Computed values

With PBEsol on r²SCAN geometries, we obtain for the model's 22 Ta atoms bonded to five N and one O in the electrode in a stack of amorphous SiO2 layer between (001)-oriented TaN electrodes with an additional 4.0 oxygen atoms per square nanometre (remark: atoms' shifts narrowly missed their lab check; one small model of the interface) an average initial-state Ta 4f chemical shift from the mean binding energy in the electrode interior of 0.40 eV, a lowest Ta 4f binding energy shift in the initial-state approximation, relative to the average binding energy in the electrode interior of 0.08 eV and a highest tantalum 4f core-level binding-energy shift (initial state) from the average over the interior of the electrode of 0.71 eV.